Formula & Symmetry & Case & Theory & Result \\
\hline
Sr7Tc8O24 & Pm-3m & double counting: following, bands: pbesol, kelvin: 600 & PBEsol+DMFT at 600 K, paramagnetic & paramagnet's gap by DMFT 0.0 eV; lasting local moment by DMFT 1.96 μB; instantaneous local moment by DMFT 2.42 μB \\
SrMn2P2 & I4/mmm & - & r2SCAN+rVV10 & density 4.43 g/cm³; energy above competing phases -113 meV/atom; cohesive energy 4.20 eV/atom \\